Simulation summary

amorphous HfO<sub>2</sub> with 6.7 OH per 100 Å² of surface, reaction O-[C6H12BO2]* + HfCl4 → O-HfCl3* + [C6H12BO2]Cl at a full inhibitor layer of pinacolborane (bound by HBpin + H* → BC6H12O2* + H2; 3.3 per nm²), less one molecule per cell,, slab cell with a surface area of 1.19 nm² | r²SCAN+rVV10 (remark: not checked against measurements; one patch of a glass that a learned potential made) | ΔE<sub>TS</sub> (vs. separated reactants): 0.40 eV | activation barrier from the adsorbed state: 0.99 eV | ΔE<sub>rxn</sub> (separated reactants → adsorbed products): 0.20 eV | reaction energy between isolated reactants and isolated products: 0.81 eV
clean TiN(100), reaction Ru(tmm)(CO)3 → Ru(tmm)(CO)2* + CO* (Ru(tmm)(CO)3 = tricarbonyl(trimethylenemethane)ruthenium) at a full inhibitor layer of methanesulfonic acid (bound by MeSO3H → CH3SO3* + ½ H2; 5.6 per nm²), less one molecule per cell,, slab cell with a surface area of 1.78 nm² | r²SCAN+rVV10 (remark: its electronic state is in doubt) | r‡(Ru–C) for the reacting atoms: 3.07 Å | r‡(C–Ti) for the reacting atoms: 3.48 Å
clean (110) facet of W, reaction [C4H9S]* + MoOF4 → F* + [C4H9S]MoOF3* at a full inhibitor layer of butanethiol (bound by BuSH → C4H9S* + ½ H2; 6.1 per nm²), slab cell with a surface area of 1.48 nm² | rev-vdW-DF2//r²SCAN+rVV10 (remark: not checked against measurements; from a constrained structure, not a true saddle; the top may be a constrained point on the way into the layer) | ΔE<sub>TS</sub> (vs. separated reactants): 1.22 eV
dried a-SiO<sub>2</sub> with strained, exposed Si sites and 1.4 free OH/nm², reaction RuCp2 → Ru(C5H5)* + C5H5* (opening one of the surface's Si-O bonds; RuCp2 = bis(cyclopentadienyl)ruthenium), slab cell with a surface area of 1.45 nm² | optB88-vdW//r²SCAN+rVV10 (remark: r2SCAN+rVV10 missed its lab check on barriers; an unconfirmed saddle; one patch of a glass that a learned potential made; the slab has a lower form) | activation barrier from the adsorbed state: 0.98 eV | ΔE<sub>TS</sub> (vs. separated reactants): 0.04 eV